First-principles data

According to r2SCAN+rVV10, C$_{8}$H$_{19}$ClGaN [P$\bar{1}$, No. 2] has an effective mass of electrons of 1.30 m_e.

According to r2SCAN+rVV10, FrBiCdCl$_{6}$ [P312, No. 149] has an effective mass of electrons of 1.50 m_e.

At the DFT (r2SCAN) level, Cs$_{2}$NaPrF$_{6}$ [Fm$\bar{3}$m, No. 225] shows an effective mass of electrons of 0.47 m_e.

At the r2SCAN+rVV10 level, C$_{13}$H$_{13}$NOS [Pc, No. 7] shows an effective mass of electrons of 2.20 m_e.

At the DFT (r2SCAN) level, Zr$_{3}$Pt$_{3}$As$_{4}$ [I$\bar{4}$3d, No. 220] shows an effective mass of electrons of 1.10 m_e.

At the r2SCAN+U+rVV10 level, Ba1 I6 Mn1 Na2 [R3] shows an effective mass of electrons of 2.60 m_e.

According to DFT (r2SCAN), SrCaO2 [R-3m] has an effective mass of electrons of 0.55 m_e.

At the r2SCAN+rVV10 level, C$_{15}$H$_{12}$N$_{4}$OS [P$\bar{1}$, No. 2] shows an effective mass of electrons of 4.20 m_e.

At the r2SCAN+rVV10 level, Cs$_{3}$Nd$_{2}$TbTe$_{6}$ [C2/m, No. 12] shows an effective mass of electrons of 0.47 m_e.

At the r2SCAN+rVV10 level, RbTlSnCl$_{4}$ [I4mm, No. 107] shows an effective mass of electrons of 0.35 m_e.

According to DFT (r2SCAN), Cs$_{2}$KPuO$_{5}$ [Immm, No. 71] has an effective mass of electrons of 5.50 m_e.

According to r2SCAN+U+rVV10, Ni$_{2}$MnBr$_{6}$ [C2/m, No. 12] has an effective mass of electrons of 5.00 m_e.

At the DFT (r2SCAN) level, RbLi6(BO3)2F [Pnma] shows an effective mass of electrons of 0.63 m_e.

According to r2SCAN+rVV10, K$_{3}$PrTb$_{2}$Se$_{6}$ [C2/m, No. 12] has an effective mass of electrons of 0.53 m_e.

According to DFT (r2SCAN), PbScO(AsO4) [C2/c] has an effective mass of electrons of 1.20 m_e.

According to r2SCAN+rVV10, LaIn$_{2}$AlSe$_{6}$ [C2/c, No. 15] has an effective mass of electrons of 0.58 m_e.

At the DFT (r2SCAN) level, Rb$_{2}$Ni$_{2}$CoS$_{4}$ [Fmmm, No. 69] shows an effective mass of electrons of 1.40 m_e.

At the DFT (r2SCAN) level, Ag$_{2}$ZnIn$_{2}$S$_{5}$ [Cm, No. 8] shows an effective mass of electrons of 0.16 m_e.

According to r2SCAN+U, Mg2MnNb2O8 [C2/c] has an effective mass of electrons of 7.00 m_e.

At the DFT (r2SCAN) level, Ag2FeSiS4 [Pc] shows an effective mass of electrons of 5.90 m_e.

At the DFT (r2SCAN) level, Mg$_{2}$SnNb$_{2}$O$_{8}$ [C2/c, No. 15] shows an effective mass of electrons of 16.00 m_e.

According to r2SCAN+U, strontium chromite [P4/mbm, No. 127] has an effective mass of electrons of 13.00 m_e.

According to r2SCAN+U+rVV10, RbLiFe$_{2}$Br$_{8}$ [C2/m, No. 12] has an effective mass of electrons of 38.00 m_e.

According to r2SCAN+rVV10, α-molybdenum trioxide has an effective mass of electrons of 1.10 m_e.